Calculated properties

[r2SCAN] Na3Li(C2O4)2 (P1): density = 2.34 g/cm³, energy above competing phases = 43 meV/atom, cohesive energy = 5.28 eV/atom